Calculated properties

DFT-r2SCAN predicts that an O atom (bonded to 4 Zn; 3.70 Å from the defect) at interstitial H (charge -1; as a hydroxyl; nearest metals Zn at 2.5 Å, Zn at 2.6 Å, Zn at 2.6 Å, Zn at 2.7 Å and In at 2.7 Å) in amorphous In-Zn oxide (In:Zn = 1:5) (remark: not checked against measurements; a learned potential made the glass; it may ionize in a larger cell; metals trap two of the electrons, and in HSE06 such forms are almost never as stable as charge +1; includes a lasting rearrangement of the glass; without the cell's charged background, about 0.2 eV higher per unit of positive charge; with the core hole its sign may differ) has an initial-state O 1s core-level shift (CLS) from the mean O binding energy in the defect-free film of -0.26 eV and an O 1s binding energy shift in the initial-state approximation, relative to the same atom without the defect of 0.08 eV.